Calculated properties

Cu16Cd8Sn7TcTe24Se8 (Cm) by HSE => theoretical bandgap energy 0.9 eV
ZnGa6SnAs8 (F-43m) by r²SCAN+rVV10 => magnetic moment per atom 0.0 μB per atom
CrFe2 (P-3m1) by r²SCAN => cell volume per atom 11 Å³ per atom
CdZnO2 (P41212), (100) surface by r²SCAN => surface energy per unit area 0.7 J/m²
ordered Zr3Ge0.5Si0.5(104) surface (Amm2) by r²SCAN => surface energy per unit area 1.8 J/m²
Li10Lu10O19 (P21/m) by HSE => theoretical bandgap energy 2.6 eV
HgBe3I6(40-41) surface (R-3) by r²SCAN+rVV10 (remark: perhaps lowered by a distortion) => surface energy per unit area 0.2 J/m²
Ba4Pt3CuAlSi3 (R3) by r²SCAN => magnetic moment per atom 0.0 μB per atom
CaMgGeO4 (Pnma) by HSE => theoretical bandgap energy 5.6 eV
Mg7Ge9O24 (P2) by an optimally tuned hybrid with spin-orbit coupling => theoretical bandgap energy 3.7 eV
RaAg2SnS4 (P3121) by r²SCAN => ρ_calc 5.34 g/cc, E_hull (compound itself excluded from the hull) 5 meV per atom, cohesive energy per atom 3.67 eV per atom
SrMo2Si2C (P4/mmm) by r²SCAN => formation energy per atom -0.3 eV per atom